First-principles data

Formula & Space group & Method & Result \\
\hline
AlZr3N2 & P63/mmc, no. 194 & r2SCAN & elongation ratio of the Wulff shape 1.32; flatness of the minimum-surface-energy crystal shape 1; relative area of the most exposed facet family in the Wulff construction 47 %; average surface energy γ_avg of the Wulff particle 1.83 J m⁻²; formation energy at a particle size of 5 nm -1.225 eV atom⁻¹; equilibrium crystal shape (ECS) sphericity Ψ 0.93 \\
AuInTe2 & I-42m, no. 121 & r2SCAN & average surface energy γ_avg of the Wulff particle 0.18 J m⁻²; relative area of the most exposed facet family in the Wulff construction 61 %; flatness of the minimum-surface-energy crystal shape 3.29; elongation ratio of the Wulff shape 1; formation energy at a particle size of 5 nm -0.270 eV atom⁻¹ \\